r2SCAN predicts that ZrZnAl [P6_3/mmc, #194] has a permittivity at 633 nm (ε1) of 3.6 and a permittivity at 633 nm (ε2) of 19.
r2SCAN+rVV10 predicts that CaCe2Te4 [I-42d] has a field gradient Vzz (Ca) of 1.65 ×10²¹ V/m², a field gradient's asymmetry (Ca) of 0.00, a quadrupole coupling size (Ca) of 1.63 MHz, a highest NQR line (Ca) of 0.349 MHz, a field gradient Vzz (Te) of -4.12 ×10²¹ V/m² and a field gradient's asymmetry (Te) of 0.47.
r2SCAN shifted to the HSE06 gap gives RbZnPuF6 [Imma, #74] a refractive index at 589 nm (along a) of 1.51, a refractive index at 589 nm (along b) of 1.52 and a refractive index at 589 nm (along c) of 1.50.
r2SCAN+rVV10 predicts that Sr10As4O3 [I4/mmm, #139] has a shear modulus of 27.5 GPa, a Young's modulus of 69.4 GPa, a Poisson ratio of 0.26, a density of 4.65 g/cm³, a hydrostatic bulk modulus of 48.6 GPa and a universal anisotropy index of 0.04.